{"compound": "ordered In₀.₅Sc₀.₅N", "space_group": "P3m1", "method": "PBE", "remark": "doubtful", "mh* (harmonic average over directions) [mₑ]": 0.549}
{"compound": "Zn₄PbS₅", "space_group": "I4̄m2", "method": "PBEsol", "mh* (harmonic average over directions) [mₑ]": 0.380}
{"compound": "Pb2SnTiO6", "space_group": "P4mm", "method": "r2SCAN+rVV10", "mh* (harmonic average over directions) [mₑ]": 0.613, "Hill shear modulus [GPa]": 64.62, "Young's modulus E in the Hill approximation [GPa]": 167.3, "C11 [GPa]": 288.1, "C12 [GPa]": 87.86}
{"compound": "HfSiC₂", "space_group": "Cm", "method": "PBEsol", "mh* (harmonic average over directions) [mₑ]": 1.144}
{"compound": "MgNa₂SiO₄", "space_group": "C222₁", "method": "LAK", "mh* (harmonic average over directions) [mₑ]": 3.212}
{"compound": "SiGe3O8", "space_group": "C2/m", "method": "PBE", "mh* (harmonic average over directions) [mₑ]": 1.350}
{"compound": "ScAlAs2", "space_group": "P3m1", "method": "LDA", "mh* (harmonic average over directions) [mₑ]": 2.075, "Hill shear modulus [GPa]": 14.13, "Young's modulus E in the Hill approximation [GPa]": 39.55, "C11 [GPa]": 90.54, "C12 [GPa]": 48.50}
{"compound": "PCl₃", "space_group": "R3̄", "system": "under 1 GPa pressure", "method": "optB88-vdW", "mh* (harmonic average over directions) [mₑ]": 1.695}
{"compound": "In₂CaSe₄", "space_group": "Aem2", "method": "PBEsol", "remark": "doubtful", "mh* (harmonic average over directions) [mₑ]": 0.916}
{"compound": "Hf₈O₁₃", "space_group": "R3̄", "method": "AM05", "remark": "doubtful", "mh* (harmonic average over directions) [mₑ]": 0.702}
{"compound": "Au₃CsO₂", "space_group": "P3̄m1", "system": "biaxially strained by -2.25% in the (101̄0) plane, cell otherwise fixed", "method": "TPSS", "mh* (harmonic average over directions) [mₑ]": 0.568}
{"compound": "Sn₂CaBaO₆", "space_group": "P4/mmm", "method": "r2SCAN", "remark": "doubtful", "mh* (harmonic average over directions) [mₑ]": 1.118}
{"compound": "VTa₃S₁₀", "space_group": "Pm", "method": "PBE", "mh* (harmonic average over directions) [mₑ]": 1.590}
{"compound": "PbGeSi₄N₈", "space_group": "R3m", "method": "rSCAN", "mh* (harmonic average over directions) [mₑ]": 0.979}
{"compound": "ordered Ta₀.₂₅Nb₀.₇₅N", "space_group": "C2", "system": "+2.25% shear, axes [100] and [001]", "method": "rVV10", "remark": "doubtful: the k-points may have missed a band edge, or a crossing of bands", "mh* (harmonic average over directions) [mₑ]": 0.836}
{"compound": "ferroelectric NbLiO₃", "system": "biaxially strained by +2.4% in the (101̄0) plane, cell otherwise fixed", "method": "PBEsol", "mh* (harmonic average over directions) [mₑ]": 2.157, "strain energy per atom [meV/atom]": 9.246, "avg. in-plane stress (+ = tension) [GPa]": 6.039}
{"compound": "BeAu4O6", "space_group": "R-3m", "method": "optB88-vdW", "remark": "doubtful: the gap is so narrow that the bands may be inverted", "mh* (harmonic average over directions) [mₑ]": 1.255}
{"compound": "cubic spinel In₂CdO₄", "method": "r2SCAN+D4", "remark": "doubtful", "mh* (harmonic average over directions) [mₑ]": 3.284}
{"compound": "SnCd₃Sc₂O₈", "space_group": "Cm", "method": "PBEsol", "mh* (harmonic average over directions) [mₑ]": 3.687}
{"compound": "hexagonal La₂O₃", "system": "biaxially strained by +1.6% in the (0001) plane, cell otherwise fixed", "method": "TPSS", "mh* (harmonic average over directions) [mₑ]": 1.914}
{"compound": "Ga₂InSc₂Y₂N₇", "space_group": "Imm2", "system": "-1% (010) biaxial strain", "method": "PBEsol", "mh* (harmonic average over directions) [mₑ]": 0.506, "strain energy per atom [meV/atom]": 3.052, "avg. in-plane stress (+ = tension) [GPa]": -4.228}
{"compound": "Cs₃BrI₂", "space_group": "C2/m", "system": "+2% (010) biaxial strain", "method": "PBEsol", "mh* (harmonic average over directions) [mₑ]": 1.103, "strain energy per atom [meV/atom]": 2.420, "avg. in-plane stress (+ = tension) [GPa]": 0.435}
{"compound": "C40 CrSi₂", "system": "uniaxially strained by +2.4% along [0001], zero transverse strain", "method": "r2SCAN", "mh* (harmonic average over directions) [mₑ]": 1.218, "strain energy per atom [meV/atom]": 8.825, "stress along the uniaxial loading direction (positive for tension) [GPa]": 9.786, "experimental value": "unstrained CrSi2 (C40, P6222): hole mass 5 m_e (density-of-states, approximate)"}
{"compound": "SrHCl", "space_group": "P63/mmc", "method": "RPBE", "remark": "doubtful", "mh* (harmonic average over directions) [mₑ]": 0.999}